DFT results

crystal; symmetry; case; functional; remark; result
gaseous SeMe(NH2); -; -; PBE0-D3(BJ); -; "dipole moment 0.45 D; HOMO energy -6.19 eV; theoretical HOMO-LUMO gap 5.75 eV; zero-point energy 167.1 kJ/mol; standard entropy at 298 K 301 J/(mol K); harmonic wavenumber of the strongest infrared band 818 cm-1"
subsurface interstitial H under the Ni-terminated δ-Ni2Si(100) surface; -; axes b < a < c, 1.9 H atoms/nm², most stable site up to 2.15 Å deep; rev-vdW-DF2; -; "height of H above the clean surface's top atoms -1.23 Å; distance from H to the nearest Ni 1.64 Å; distance from H to the nearest Si 1.93 Å; Bader charge of H -0.23 e"
N2 adsorbed on bare Co(0001); -; coverage 1.19 per nm², intact; vdW-DF2; -; shortest bond from adsorbate N to surface Co 1.89 Å
hydroxylated α-Al2O3(0001) slab carrying 15.3 bridging OH groups per square nanometer of surface; -; "surface O atom (bonded to H and 2 Al, and to Hf of the adsorbate; donating an H bond to O; 0.1 Å above the adsorbate-free surface's top heavy atom; one of 2 alike) beside the adsorbed product of the step O-H* + Hf(OtBu)4 → O-Hf(OtBu)3* + tBuOH, areal coverage of 0.73 per square nanometer"; HSE06 ΔSCF on r2SCAN+rVV10 geometries; "its lab check passed, but had no case like this; the product may have lower forms"; "core-level O 1s binding energy (from the vacuum level of the adsorbate-free surface, calibrated to one measured line) 535.77 eV; core-level O 1s binding-energy shift (relative to the substrate's own line) 1.62 eV"
reaction CHCHCHO* + O* → CHCHCO* + OH* on the Cu(111) surface; -; -; rev-vdW-DF2; this method missed its lab check; activation barrier from the separately adsorbed reactants 1.19 eV
the reaction CH2CHCC* → CHCHCC* + H* on Mo(110); -; -; rev-vdW-DF2; this method missed its lab check; activation barrier from the adsorbed reactant 0.53 eV
the reaction Ti(CH3)2Cl2* → Ti(CH3)Cl2* + CH3* on Al-terminated γ-TiAl(110); -; -; r2SCAN+rVV10//rev-vdW-DF2; "the same calculation in rev-vdW-DF2 missed its lab check; the energy of spin polarization is rev-vdW-DF2's; the slab's lower magnetic state isn't used"; activation barrier from the adsorbed reactant 0.79 eV
amorphous InGaZnO_x (In/Ga/Zn molar ratio 1/3/6); -; "In atom (neighbours O at 2.06, 2.12, 2.14, 2.14 and 2.19 Å; nearest metal Zn at 3.13 Å; 2.67 Å from the defect) at an O vacancy (charge +2; the missing O was bonded to 2 In, 1 Ga and 1 Zn; nearest metals In at 2.0 Å, Zn at 2.2 Å, Ga at 2.3 Å, In at 2.7 Å and Zn at 3.3 Å)"; HSE06 ΔSCF on r2SCAN geometries; "not checked against measurements; a learned potential made the glass; includes a lasting rearrangement of the glass; without the cell's charged background, about 0.2 eV higher per unit of positive charge"; core-level In 3d binding-energy shift (relative to its element's mean in the defect-free film) 0.14 eV
gaseous ZrFCl3; -; name: trichlorofluorozirconium; binary-encounter-Bethe (BEB) theory on Hartree-Fock orbitals with an ωB97M-V threshold; "not checked against measurements; Hartree-Fock's electronic state may differ from DFT's"; "total electron-impact ionization cross section at 15 eV 0.845 Å²; total electron-impact ionization cross section at 20 eV 3.94 Å²; total electron-impact ionization cross section at 30 eV 8.21 Å²; total electron-impact ionization cross section at 50 eV 11.9 Å²; total electron-impact ionization cross section at 70 eV 12.8 Å²; total electron-impact ionization cross section at 100 eV 12.6 Å²"
Σ35 (513)[11-2] symmetric tilt grain boundary in fcc Ir; -; -; RPBE; the same calculation in r2SCAN missed its lab check; grain boundary energy 1.489 J/m²
the second transition state in the aqueous oxidation of the Si-H bond of SiH2F-H by H2O2; -; "3 further explicit waters, etchant at 1 mol/L, multistep oxidation; at this point: 2 H transfers"; B3LYP-D4/C-PCM; -; "Si-H distance (bond to the leaving group) 1.491 Å; magnitude of the imaginary frequency 478 cm-1"
PH3 adsorbed at the bare (110) facet of In0.5Ga0.5As; -; molecular adsorption, coverage 0.69 nm⁻²; r2SCAN+rVV10; the alloy is an ordered stand-in; "shortest bond from adsorbate P to surface Ga 2.49 Å; largest change in P-H bond length on adsorption -0.011 Å"
reaction Ru(EtCp)(dmpd)(g) + 6 HCHO(g) → Ru(s) + 7 C2H2(g) + 6 CO(g) + 9 H2(g); -; dmpd: 2,4-dimethylpentadienyl; ωB97M(2) with measured sublimation enthalpies; the same calculation in ωB97M-V missed its lab check; reaction enthalpy at 298 K 16.16 eV
N at the coincidence interface of Ru(0001) with N-terminated wurtzite AlN(000-1); -; areal solute density 1/0.76 nm⁻², commensurate 4:3 surface cells, θ = 30°, ε(AlN) = 0.5%, 0.5%; RPBE; "the same calculation in r2SCAN missed its lab check; an idealized interface, with no sites tried inside the AlN; includes a transfer of charge that parted faces wouldn't have"; Rice-Wang change in the work of separation per solute atom (negative if embrittling) (solute on the AlN fracture surface) -2.17 eV
the gas-phase dissociation WCp(NO)⁻ → W(NO) + Cp⁻; -; -; ωB97M-V//ωB97X-D3(BJ); "not checked against measurements; a ground state's spin is unsure; spin-contaminated"; dissociation energy at 0 K 3.95 eV
Rh; Fm-3m; He migration by the interstitial mechanism; RPBE on rescaled r2SCAN geometries; not checked against measurements; "migration barrier for diffusion in three dimensions (without zero-point energy) 0.18 eV; migration barrier for diffusion in three dimensions (with zero-point energy from r2SCAN) 0.14 eV"